DFT results

Hf5SSe8Te (Cm), sheet, 1 layer by DFT-LDA → ionization potential (IP) 5.59 eV
MgTiO3 (P-1), (100) slab, 15.1 Å slab by HISS → ionization potential (IP) 7.21 eV
RbAu2PSe4 (I222), (010) surface, 8.0 Å film by r2SCAN meta-GGA → ionization potential (IP) 5.52 eV
BaSn2O3 (Imma), (001) slab, 10.3 Å slab by LAK → ionization potential (IP) 4.45 eV